wurtzite zinc oxide, C$_{\mathrm{O}}$ center, charge -1, spin 1/2, about C1 symmetry, nucleus: Zn with 1 C at 1.97 Å and 3 O at 2.00 to 2.04 Å, 1.97 Å from the atom with the most spin
functional: HSE
C$_Q$(⁶⁷Zn): -17.1 MHz
asymmetry parameter of the electric-field-gradient (EFG) tensor: 0.85
net spin within the atom's Voronoi cell: 0.055 electrons
local s-channel spin population (PAW-sphere projection): 0.013 electrons
p-projected spin magnetization within the atom's PAW sphere: 0.020 electrons
d-orbital spin population in the atom's PAW sphere: 0.019 electrons